We ran r2SCAN+rVV10 on a free-standing Hf0.5Zr0.5O2 slab (parent phase: monoclinic P21/c, orientation: (110), cation layers: 8) (Hf and Zr in alternate planes, with 1 HCl taken up on each face per 38 Å² cell) (remark: not checked against measurements; sensitive to the arrangement of H) and found that its interlayer spacing between cation layers 7 and 8 (numbered from the surface with the higher vacuum level) is 1.399 Å.